MACE-MPA-0 (machine-learned potential) gives InGaPAs (R3m) an enthalpy of formation of -0.30 eV/atom.